| crystal | system | functional | remark | result |
|---|---|---|---|---|
| pristine Mo(110) | reaction MoO2Cl2 → MoO2Cl2* (between the inhibitors) at a full inhibitor layer of CF3C2H4SH (bound by CF3C2H4SH → C3H4SF3* + ½ H2; 5.9 per nm²), less one molecule per cell,, A = 1.54 nm² per cell | r2SCAN+rVV10 | not checked against measurements; the reference layer relaxed to a lower form; the top may be a constrained point on the way into the layer | transition-state energy (relative to the separated reactants) 0.07 eV; activation barrier (from the adsorbed state) 0.53 eV |
| a-HfO2 with a surface OH coverage of 6.7 per nm² | reaction [C6H6N]* + ZrCl4 → Cl* + [C6H6N]ZrCl3 at a full inhibitor layer of aniline (bound by aniline + OH* → C6H6N* + H2O; 4.2 per nm²), A = 1.19 nm² per cell | optB88-vdW//r2SCAN+rVV10 | not checked against measurements; one patch of a glass that a learned potential made | transition-state energy (relative to the separated reactants) 0.53 eV; activation barrier (from the adsorbed state) 1.22 eV; reaction energy (from the separated reactants to the adsorbed products) -0.96 eV; reaction energy (from the separated reactants to the separated products) 0.15 eV |
| pristine Cu(111) | reaction RuCpEt(CO)2 → Ru(C5H5)Et(CO)* + CO* (RuCpEt(CO)2 = dicarbonyl(cyclopentadienyl)(ethyl)ruthenium) at a full inhibitor layer of aniline (bound by aniline → C6H6N* + ½ H2; 5.4 per nm²), less one molecule per cell,, A = 1.48 nm² per cell | optB88-vdW//r2SCAN+rVV10 | not checked against measurements; a lower path may exist; a surface atom is drawn up, over an unknown barrier; from a constrained structure, not a true saddle; the inhibitors move aside, over an unknown barrier | transition-state energy (relative to the separated reactants) 2.65 eV; activation barrier (from the adsorbed state) 3.39 eV; shift of the transition-state energy by the inhibitor (inhibited less uninhibited surface, each at its best site) 2.88 eV |
| pristine TiN(100) | reaction [C2H3O2]* + Mo(CO)6 → [C2H3O2]Mo(CO)5* + CO at a full inhibitor layer of acetic acid (bound by AcOH → C2H3O2* + ½ H2; 5.6 per nm²), less one molecule per cell,, A = 1.78 nm² per cell | rev-vdW-DF2//r2SCAN+rVV10 | not checked against measurements | transition-state energy (relative to the separated reactants) 0.73 eV; activation barrier (from the adsorbed state) 1.43 eV |
| pristine Ru(0001) | reaction CoCp2 → C10H9Co* + H* (by C-H scission; CoCp2 = bis(cyclopentadienyl)cobalt) at a full inhibitor layer of butanethiol (bound by BuSH → C4H9S* + ½ H2; 5.7 per nm²), A = 1.57 nm² per cell | rev-vdW-DF2//r2SCAN+rVV10 | not checked against measurements; a structure isn't fully relaxed; from a constrained structure, not a true saddle; the inhibitors move aside, over an unknown barrier | transition-state energy (relative to the separated reactants) 4.58 eV; activation barrier (from the adsorbed state) 5.12 eV; shift of the transition-state energy by the inhibitor (inhibited less uninhibited surface, each at its best site) 6.02 eV |
| SiO2 (amorphous, dried, strained exposed Si, 1.4 free OH/nm²) | reaction O-H* + Ru(tmm)(CO)3 → O-Ru(CO)3(tmm·H)* (Ru(tmm)(CO)3 = tricarbonyl(trimethylenemethane)ruthenium) at a full inhibitor layer of (dimethylamino)trimethylsilane (bound by SiMe3(NMe2) → SiC3H9* + C2H6N*; 0.7 per nm²), A = 1.45 nm² per cell | HSE06-D3(BJ)//r2SCAN+rVV10 | not checked against measurements; one patch of a glass that a learned potential made; the slab has a lower form | transition-state energy (relative to the separated reactants) 0.47 eV; activation barrier (from the adsorbed state) 1.26 eV; shift of the transition-state energy by the inhibitor (inhibited less uninhibited surface, each at its best site) 0.28 eV; reaction energy (from the separated reactants to the adsorbed products) -0.73 eV |
| hydroxylated m-ZrO2(-111) with 4.5 bridging OH/nm² | reaction Zr(NMe2)4 → Zr(NMe2)3* + NMe2* (Zr(NMe2)4 = tetrakis(dimethylamido)zirconium) at a full inhibitor layer of aniline (bound by aniline + OH* → C6H6N* + H2O; 2.3 per nm²), less one molecule per cell,, A = 1.33 nm² per cell | rev-vdW-DF2//r2SCAN+rVV10 | not checked against measurements | transition-state energy (relative to the separated reactants) -1.22 eV; activation barrier (from the adsorbed state) 0.37 eV; shift of the transition-state energy by the inhibitor (inhibited less uninhibited surface, each at its best site) -0.17 eV |
| OH/H-terminated Si0.5Ge0.5(100) (Si-OH and Ge-H on every dimer, alternating from side to side along the row) | reaction MoO2Cl2 → MoOCl2(H)* + O* (in which the surface's Si-Ge bond parts, with what it took from the surface in brackets) at a full inhibitor layer of (dimethylamino)trimethylsilane (bound by SiMe3(NMe2) + H* → SiC3H9* + C2H7N; 3.3 per nm²), less one molecule per cell,, A = 1.22 nm² per cell | r2SCAN+rVV10 | not checked against measurements; a structure isn't fully relaxed; from a constrained structure, not a true saddle; one random arrangement of the alloy | transition-state energy (relative to the separated reactants) 0.40 eV; activation barrier (from the adsorbed state) 1.24 eV; shift of the transition-state energy by the inhibitor (inhibited less uninhibited surface, each at its best site) 0.37 eV |
| pristine W(110) | reaction [C6H6N]* + ZrCl4 → Cl* + [C6H6N]ZrCl3* at a full inhibitor layer of aniline (bound by aniline → C6H6N* + ½ H2; 2.7 per nm²), A = 1.48 nm² per cell | optB88-vdW//r2SCAN+rVV10 | not checked against measurements; from a constrained structure, not a true saddle | transition-state energy (relative to the separated reactants) -0.75 eV |
| amorphous MoO3 surface bearing 4.1 OH groups per square nanometer, a model of the native oxide on Mo metal | reaction O-H* + MoO2Cl2 → O-MoO2Cl* + HCl at a full inhibitor layer of pyridine (bound by pyridine → C5H4N* + H*; 2.0 per nm²), less one molecule per cell,, A = 1.46 nm² per cell | HSE06-D3(BJ)//r2SCAN+rVV10 | not checked against measurements; a lower path may exist; from a constrained structure, not a true saddle; one patch of a glass that a learned potential made; the constraint may raise the top | transition-state energy (relative to the separated reactants) 0.26 eV; shift of the transition-state energy by the inhibitor (inhibited less uninhibited surface, each at its best site) 0.01 eV |
| OH-terminated disordered RuO2 layer on Ru(0001) at 3.8 OH/nm², modelling native ruthenium oxide | reaction [C2H3O2]* + Ru(EtCp)2 → EtCp* + [C2H3O2]Ru(EtCp)* (Ru(EtCp)2 = bis(ethylcyclopentadienyl)ruthenium) at a full inhibitor layer of acetic acid (bound by AcOH + OH* → C2H3O2* + H2O; 3.8 per nm²), less one molecule per cell,, A = 1.57 nm² per cell | rev-vdW-DF2//r2SCAN+rVV10 | not checked against measurements; from a constrained structure, not a true saddle; its electronic state is in doubt; one patch of a glass that a learned potential made; the reference layer relaxed to a lower form | transition-state energy (relative to the separated reactants) 1.82 eV; activation barrier (from the adsorbed state) 2.60 eV |
| bare NiSi(010), in the setting Pnma, whose b is the shortest axis | reaction Hf(NMe2)4 → C8H23HfN4* + H* (by C-H scission; Hf(NMe2)4 = tetrakis(dimethylamido)hafnium) at a full inhibitor layer of aniline (bound by aniline → C6H6N* + H*; 2.7 per nm²), less one molecule per cell,, 1.13 nm² cell | optB88-vdW//r2SCAN+rVV10 | not checked against measurements; an unconfirmed saddle; the slab has a lower form | transition-state energy (relative to the separated reactants) 0.11 eV; activation barrier (from the adsorbed state) 1.46 eV; shift of the transition-state energy by the inhibitor (inhibited less uninhibited surface, each at its best site) 1.68 eV |
| amorphous Si3N4 film surface with NH2 and NH site densities of 4.3 and 4.3 nm⁻², respectively | reaction N-H* + Hf(NMe2)4 → N-Hf(NMe2)3* + HNMe2 (Hf(NMe2)4 = tetrakis(dimethylamido)hafnium) at a full inhibitor layer of 1,2-ethanedithiol (bound by ethanedithiol + NH2* → C2H5S2* + NH3; 3.4 per nm²), less one molecule per cell,, A = 1.16 nm² per cell | ωB97M-V//r2SCAN+rVV10 | not checked against measurements; its edge-sharing tetrahedra may be unusually reactive; one patch of a glass that a learned potential made; the reference layer relaxed to a lower form; the slab has a lower form | transition-state energy (relative to the separated reactants) 0.87 eV; activation barrier (from the adsorbed state) 1.97 eV; shift of the transition-state energy by the inhibitor (inhibited less uninhibited surface, each at its best site) 1.86 eV; reaction energy (from the separated reactants to the adsorbed products) -0.60 eV; reaction energy (from the separated reactants to the separated products) 0.00 eV |
| pristine Co(0001) | reaction Ru(cymene)(chd) → Ru(cymene)* + chd* (Ru(cymene)(chd) = (1,3-cyclohexadiene)(p-cymene)ruthenium), A = 1.47 nm² per cell | RPBE//r2SCAN+rVV10 | r2SCAN+rVV10 missed its lab check on barriers | transition-state energy (relative to the separated reactants) 2.12 eV |
| a-Al2O3 with a surface OH coverage of 7.2 per nm² | reaction Mo(CO)6 → Mo(CO)5* + CO at a full inhibitor layer of trimethoxy(phenyl)silane (bound by SiPh(OMe)3 + H* → SiC8H11O2* + CH4O; 1.8 per nm²), less one molecule per cell,, A = 1.11 nm² per cell | optB88-vdW//r2SCAN+rVV10 | not checked against measurements; one patch of a glass that a learned potential made; the slab has a lower form | transition-state energy (relative to the separated reactants) 0.18 eV; activation barrier (from the adsorbed state) 1.18 eV; reaction energy (from the separated reactants to the adsorbed products) -0.31 eV; reaction energy (from the separated reactants to the separated products) -0.21 eV |